Simulation summary

Task: estimate the r²SCAN result for the recoil ejection of HfF5 from the surface of m-HfO₂(1̄11) (bare, then O exchanged for 2 F, 10.7/nm²) (kick along the outward normal to the entire HfF₅ group with the ligands it shares with neighbours, 2 Hf–F and 3 F–Hf surface bonds, Hf 1.89 Å beneath the top atom, cell area 1.31 nm², 0 K) (remark: not checked against measurements).
Answer: unrelaxed binding energy of HfF₅ (cost of removal as a neutral unit, all atoms fixed) 13.90 eV